Relaxed structures from a DFT study of Cl at the Σ27 (115)[1-10] symmetric tilt grain boundary in fcc Cu

They can include metastable forms and reference structures, such as a clean host or a free molecule. Learned potentials proposed many of the starting structures, and made any amorphous part.

A bicrystal and its third vector (ClCu215), relaxed in r2SCAN:
216
Lattice="7.5851 0 0 0 13.1378 -0.0167 0 -0.0317 25.3403" pbc="T T T"
Cu 2.521 7.909 0.165
Cu 5.048 7.912 0.164
Cu 7.575 7.909 0.165
Cu 1.255 3.059 0.801
Cu 3.784 3.058 0.801
Cu 6.311 3.058 0.801
Cu 1.255 5.766 1.127
Cu 3.784 5.765 1.126
Cu 6.311 5.765 1.126
Cu 2.52 10.346 1.094
Cu 5.048 10.347 1.095
Cu 7.576 10.345 1.094
Cu 1.255 12.552 1.27
Cu 3.783 12.553 1.271
Cu 6.312 12.553 1.271
Cu 2.52 1.484 2.244
Cu 5.048 1.484 2.244
Cu 7.576 1.484 2.244
Cu 1.255 8.382 2.22
Cu 3.784 8.387 2.22
Cu 6.312 8.387 2.22
Cu 2.52 4.09 2.697
Cu 5.048 4.092 2.696
Cu 7.576 4.09 2.697
Cu 1.255 10.771 3.118
Cu 3.782 10.772 3.119
Cu 6.314 10.772 3.119
Cu 2.52 6.518 3.318
Cu 5.048 6.522 3.315
Cu 7.576 6.518 3.318
Cu 1.255 13.102 3.708
Cu 3.785 13.105 3.71
Cu 6.311 13.104 3.71
Cu 1.255 2.412 4.215
Cu 3.784 2.413 4.215
Cu 6.311 2.413 4.215
Cu 2.519 8.98 4.309
Cu 5.048 8.984 4.313
Cu 7.576 8.98 4.309
Cu 1.255 4.822 4.774
Cu 3.785 4.823 4.773
Cu 6.311 4.823 4.773
Cu 2.519 11.46 5.145
Cu 5.048 11.457 5.138
Cu 7.577 11.46 5.145
Cu 1.255 7.214 5.478
Cu 3.784 7.216 5.478
Cu 6.312 7.216 5.478
Cu 2.518 0.743 5.74
Cu 5.048 0.743 5.746
Cu 7.578 0.743 5.74
Cu 2.519 3.134 6.283
Cu 5.048 3.133 6.287
Cu 7.576 3.134 6.283
Cu 1.255 9.724 6.363
Cu 3.782 9.725 6.365
Cu 6.314 9.725 6.365
Cu 2.52 5.53 6.856
Cu 5.048 5.535 6.854
Cu 7.576 5.53 6.856
Cu 1.255 12.181 7.191
Cu 3.792 12.181 7.181
Cu 6.304 12.181 7.181
Cu 2.52 7.98 7.546
Cu 5.048 7.982 7.549
Cu 7.576 7.98 7.546
Cu 1.255 1.427 7.82
Cu 3.783 1.433 7.815
Cu 6.313 1.433 7.815
Cu 1.255 3.87 8.339
Cu 3.793 3.884 8.334
Cu 6.303 3.884 8.334
Cu 2.517 10.423 8.456
Cu 5.048 10.432 8.454
Cu 7.578 10.423 8.456
Cu 1.255 6.295 8.868
Cu 3.783 6.315 8.876
Cu 6.313 6.315 8.876
Cu 2.541 12.812 9.285
Cu 5.048 12.841 9.338
Cu 7.555 12.812 9.285
Cu 1.255 8.589 9.636
Cu 3.787 8.632 9.648
Cu 6.308 8.632 9.648
Cu 5.048 2.238 9.832
Cu 2.544 2.274 9.796
Cu 7.551 2.274 9.796
Cu 2.528 4.785 10.34
Cu 5.048 4.793 10.346
Cu 7.568 4.785 10.34
Cu 1.255 10.841 10.62
Cu 3.783 10.952 10.613
Cu 6.313 10.952 10.613
Cu 1.255 6.77 11.33
Cu 3.782 6.777 11.328
Cu 6.313 6.777 11.328
Cu 3.832 0.648 11.355
Cu 6.264 0.648 11.355
Cl 1.255 0.713 11.662
Cu 3.789 3.215 11.764
Cu 6.306 3.215 11.764
Cu 1.255 3.302 11.78
Cu 2.522 8.888 11.789
Cu 5.048 8.887 11.786
Cu 7.574 8.888 11.789
Cu 2.553 11.88 12.532
Cu 7.543 11.88 12.532
Cu 5.048 11.951 12.515
Cu 5.048 5.24 12.85
Cu 2.528 5.236 12.852
Cu 7.568 5.236 12.852
Cu 1.255 9.986 13.545
Cu 3.787 9.987 13.547
Cu 6.308 9.987 13.547
Cu 5.048 2.749 13.774
Cu 2.529 2.814 13.815
Cu 7.567 2.814 13.815
Cu 1.255 7.35 13.825
Cu 3.779 7.351 13.825
Cu 6.316 7.351 13.825
Cu 3.799 0.534 13.969
Cu 6.296 0.534 13.97
Cu 1.255 0.542 14.098
Cu 1.255 4.736 14.918
Cu 3.793 4.729 14.918
Cu 6.302 4.729 14.918
Cu 2.52 11.602 14.964
Cu 5.048 11.601 14.954
Cu 7.576 11.602 14.964
Cu 2.518 8.992 15.439
Cu 5.048 8.996 15.434
Cu 7.578 8.992 15.439
Cu 1.255 2.328 15.832
Cu 3.786 2.313 15.815
Cu 6.309 2.313 15.815
Cu 2.521 6.574 16.032
Cu 5.048 6.581 16.033
Cu 7.574 6.574 16.032
Cu 1.255 -0.018 16.481
Cu 3.785 -0.014 16.451
Cu 6.311 -0.014 16.451
Cu 1.255 10.68 16.94
Cu 3.784 10.683 16.934
Cu 6.312 10.683 16.934
Cu 2.522 4.104 17.011
Cu 5.048 4.1 17.011
Cu 7.574 4.104 17.011
Cu 1.255 8.264 17.498
Cu 3.785 8.271 17.498
Cu 6.311 8.271 17.498
Cu 2.524 1.629 17.862
Cu 5.048 1.627 17.854
Cu 7.572 1.629 17.862
Cu 1.255 5.868 18.184
Cu 3.784 5.868 18.183
Cu 6.311 5.868 18.183
Cu 2.524 12.355 18.463
Cu 5.048 12.357 18.46
Cu 7.572 12.355 18.463
Cu 2.52 9.964 18.999
Cu 5.048 9.967 18.999
Cu 7.576 9.964 18.999
Cu 1.255 3.354 19.076
Cu 3.785 3.355 19.079
Cu 6.31 3.355 19.079
Cu 2.521 7.555 19.556
Cu 5.048 7.557 19.558
Cu 7.575 7.555 19.556
Cu 1.255 0.903 19.928
Cu 3.785 0.905 19.931
Cu 6.31 0.905 19.931
Cu 2.519 5.097 20.247
Cu 5.048 5.1 20.248
Cu 7.576 5.097 20.247
Cu 1.255 11.667 20.528
Cu 3.783 11.669 20.529
Cu 6.313 11.669 20.529
Cu 1.255 9.212 21.031
Cu 3.784 9.215 21.031
Cu 6.312 9.215 21.031
Cu 2.519 2.651 21.18
Cu 5.048 2.652 21.184
Cu 7.576 2.651 21.18
Cu 1.255 6.772 21.555
Cu 3.783 6.772 21.557
Cu 6.313 6.772 21.557
Cu 2.519 0.26 22.105
Cu 5.048 0.261 22.109
Cu 7.576 0.26 22.105
Cu 1.255 4.463 22.345
Cu 3.783 4.463 22.343
Cu 6.312 4.463 22.343
Cu 2.519 10.842 22.506
Cu 5.048 10.843 22.506
Cu 7.577 10.842 22.506
Cu 2.52 8.3 23.012
Cu 5.048 8.301 23.01
Cu 7.576 8.3 23.012
Cu 1.255 2.182 23.36
Cu 3.783 2.184 23.362
Cu 6.313 2.184 23.362
Cu 1.255 6.328 23.992
Cu 3.785 6.327 23.992
Cu 6.31 6.327 23.992
Cu 1.255 12.34 24.071
Cu 3.783 12.338 24.073
Cu 6.313 12.338 24.073
Cu 1.255 9.855 24.424
Cu 3.784 9.857 24.423
Cu 6.312 9.857 24.423
Cu 2.52 4.242 24.494
Cu 5.048 4.243 24.494
Cu 7.576 4.242 24.494
Cu 2.519 1.032 25.154
Cu 5.048 1.032 25.152
Cu 7.576 1.032 25.154
